formula, symmetry, system, functional, remark, result
orthorhombic dimolybdenum carbide, Pbcn, substitutional Os on the Mo site, PBEsol on r2SCAN geometries, not checked against measurements, dissolution energy of Os with elemental bulk Os and Mo as reference states 1.19 eV
wurtzite GaN, P63mc, "Al on Ga's site next to Zn on Ga's site, charge -1, atom: Al with 4 N at 1.85 to 1.91 Å, part of the defect", PBEsol ΔSCF on r2SCAN geometries, "such values missed their lab check, which had only other elements", ΔEB(Al 2p) relative to Al_Ga (q = 0) -0.51 eV
2-atom Sn cluster on TiN(111) capped by 1 ML F occupying the N sites of the following layer, -, "lowest-lying isomer found, unreacted with the support", PBEsol, the same calculation in r2SCAN+rVV10 missed its lab check; rests on an intact structure that is metastable against reacting with the surface; an idealized termination, "average adatom–adatom binding energy per atom of the cluster, isolated-adatom reference (positive = attractive) 1.17 eV; energy to remove one atom from the cluster as an isolated adatom 2.34 eV"
anatase TiO2, I41/amd, "interstitial Fe, in the lowest form on its migration path", r2SCAN, the supercell may bias an open shell's anisotropy; not checked against measurements, "min eig(Pij), elastic dipole tensor, q = +3, EF − E_VBM = 0 (positive for expansion) 11.5 eV; second-largest principal value of the elastic dipole tensor Pij at q = +3 with the Fermi level at the valence band edge (positive sign for expansion) 16.5 eV; largest principal value of the elastic dipole tensor in charge state +3 with the Fermi level at the VBM (positive for lattice expansion) 21.6 eV"
hexagonal lanthanum oxide, P-3m1, "H interstitial next to substitutional N on the O site, charge -1, spin 1/2, on the O site with 6 La at a mean 2.73 Å, about C3v symmetry, nucleus: La with 7 O at 2.36 to 2.82 Å, 4.23 Å from the atom with the most spin, mean of 3 alike", PBEsol on HSE06 geometries, "hardly checked against measurements for such a metal; this charge is never the stable one; the orbital term is left out, and may be large; the isotropic part lacks core polarization", ¹³⁹La isotropic hyperfine coupling constant -2.33 MHz; b(¹³⁹La) (A∥ = a_iso + 2b) 2.46 MHz
"BP:C (F-43m, [C] = 2.7×10²¹ cm⁻³, 6.25% of the P sublattice)", -, "neutral impurities periodically arranged on sites of -43m symmetry, cell dimensions from r2SCAN for the undoped crystal", r2SCAN, not checked against measurements, mean radius R1 of the first coordination shell of C 1.722 angstrom; off-site displacement of the carbon atom 0.00 angstrom; average nearest-neighbor distance of the replaced atom in the undoped crystal 1.964 angstrom
BAs (F-43m) with S on 6.25% of the As sites (2.3×10²¹ cm⁻³), -, "periodic array of neutral dopants, at the undoped r2SCAN lattice, no spin-orbit coupling", HSE06 on r2SCAN geometries, this method missed its lab check, computed band gap change of the undoped host at the same electron concentration in a jellium background -0.066 eV; optical effective mass for the same electron doping modelled by a uniform neutralising background instead of dopants 0.386 m₀; unscreened plasma frequency of the undoped host with the same number of electrons in a jellium background 2.86 eV
aluminum nitride, -, "substitutional O on the N site next to substitutional C on the N site, charge +1, spin 1/2, about C1 symmetry, nucleus: Al with 3 N at 1.88 to 1.90 Å and 1 C at 1.95 Å, 1.95 Å from the atom with the most spin", DD-PBE0 on HSE06 geometries, -, quadrupole coupling constant CQ(²⁷Al) 3.46 MHz; site spin magnetisation (Voronoi-cell integration) 0.006 electrons
non-polar orthorhombic (Pbcn) HfO2 with Al on 12.5% of the cation sites and Mo on 6.25% of the cation sites, -, "stress-free, one quasi-random Hf26Al4Mo2O64 cell", LDA, not checked against measurements, total energy relative to the ferroelectric orthorhombic phase (Pca21) 27.9 meV per formula unit
silicon vacancy close to the Si(001)/Si2N2O interface, -, "site coordinated to 4 Si in the Si layer, 9.0 Å from interface 2, Fermi level at the top of the Si valence band, with respect to elemental Si", r2SCAN, one site in one model; not checked against measurements, ΔHf (q = +2) 4.13 eV
amorphous Ga-Zn oxide (Ga:Zn = 1:2), -, "Zn atom (bonded to 4 O; to 5 O without the defect; 2.71 Å from the defect) at interstitial H (charge +1; as a hydroxyl; nearest metals Ga at 2.3 Å, Zn at 2.4 Å, Ga at 2.4 Å, Ga at 2.6 Å and Zn at 2.7 Å)", r2SCAN, "not checked against measurements; a learned potential made the glass; without the cell's charged background, about 0.2 eV higher per unit of positive charge; with the core hole its sign may differ", initial-state Zn 1s core-level binding energy shift relative to the Zn average in the defect-free film -0.09 eV; change in the atom's initial-state Zn 1s binding energy on introducing the defect 0.39 eV
2H-MoSe2 (P63/mmc) with Tc on 4.17% of the Mo sites (6.7×10²⁰ cm⁻³), -, "bulk layered crystal, periodic array of neutral dopants, at the undoped r2SCAN+rVV10 lattice, site symmetry mm2", r2SCAN+rVV10, "not checked against measurements; another form is close in energy, and other methods may prefer it", mean Δa/a0 (free cell) -0.003 %; c-axis strain εc for an unconstrained cell -0.065 %; lattice strain perpendicular to the c axis upon cell relaxation 0.028 %; solute lattice expansion coefficient (linear strain per solute number density) -0.05 Å³; computed Eg(strained) − Eg(unstrained) for the dopant-induced lattice strain alone -0.004 eV
Cu, Fm-3m, "Ta-F pair (Ta on Cu's site and F on Cu's site), 108-site supercell", RPBE on rescaled r2SCAN geometries, "not checked against measurements; the interaction reaches far, so further shells and periodic images may matter; only an order of magnitude, with no vibrational entropy", "equilibrium log₁₀[c_pair/(c1 c2)] in dilute solution at 100 °C (c1 and c2 for unpaired atoms, all concentrations per host atom) 7.8; equilibrium log₁₀[c_pair/(c1 c2)] in dilute solution at 400 °C (c1 and c2 for unpaired atoms, all concentrations per host atom) 4.3"
MgF2(110), -, "reaction Mg(OH)2* → Mg vacancy + Mg(OH)2(g) at a top Mg atom (originally bonded to 5 F), 1.58 nm² cell", ωB97M-V//r2SCAN+rVV10, not checked against measurements, E_des of the etch product 6.16 eV
cubic platinum dialuminide, Fm-3m, "substrate-free layer, 1.67 nm thick, parallel to the (100) plane, 11-layer slab, Al-terminated on both sides", r2SCAN, this method missed its lab check on elements' work functions, electron work function 3.95 eV
gaseous SiMe(NH2)3, -, name: triamino(methyl)silane, binary-encounter-Bethe (BEB) theory on G0W0 levels//ωB97X-D3(BJ), this method missed its lab check, total electron-impact ionization cross section at the peak 15.0 Å²